First-principles data

When monoclinic rubidium antimonide (RbSb) (space group P2₁/c, monoclinic) is calculated with r2SCAN+rVV10, the mean Bader charge (Rb) is 0.74 e and the mean Bader charge (Sb) is -0.74 e. We ran r2SCAN shifted to the HSE06 gap on tetragonal Ca₂SnO₄ (dicalcium stannate) (space group P4₂/ncm, tetragonal) and found that its onset of direct absorption at 1 per μm is 4.91 eV, its calculated onset above band gap is 0.14 eV, its onset of direct absorption at 10 per μm is 5.76 eV, its direct absorption at 589 nm is 0.00 per μm and its efficiency of an ideal solar cell 0.5 μm thick by direct absorption is 0.0 %. When ErPSe4 (space group P-1) is calculated with r2SCAN+rVV10, the volume is 26.5 Å³ per atom. When triclinic C₆H₁₄Cl₃N₂NaO₈ (space group P-1, triclinic) is calculated with HSE06 hybrid DFT, the calculated least direct gap is 4.47 eV and the calculated band gap with spin-orbit coupling is 4.43 eV. We ran r2SCAN meta-GGA on orthorhombic Rh-Ir-Zn compound Rh₅IrZn₆ (space group Cmmm, orthorhombic) and found that its states at the Fermi level is 0.53 per eV per atom. We ran r2SCAN meta-GGA on tetragonal scandium titanium platinum nitride (Sc₂TiPtN) (space group P4/mmm, tetragonal) and found that its mean Bader charge (Sc) is 1.64 e, its mean Bader charge (Ti) is 1.43 e, its mean Bader charge (Pt) is -2.73 e and its mean Bader charge (N) is -1.97 e. When orthorhombic Ca-Mg-Zn compound CaMg₁₂Zn₅ (space group Immm, orthorhombic) is calculated with r2SCAN meta-GGA, the absorption of a small sphere in water (400 to 700 nm) is 9.0 μm²/μm³ and the absorption of a small sphere in water (700 to 1350 nm) is 2.1 μm²/μm³. We ran r2SCAN+rVV10 on triclinic barium lanthanum gallium telluride (Ba₂LaGaTe₅) (space group P-1, triclinic) and found that its field gradient Vzz (La) is 1.83 ×10²¹ V/m², its field gradient's asymmetry (La) is 0.87, its quadrupole coupling size (La) is 9.10 MHz, its highest NQR line (La) is 1.79 MHz, its field gradient Vzz (Ga) is 3.83 ×10²¹ V/m² and its field gradient's asymmetry (Ga) is 0.97.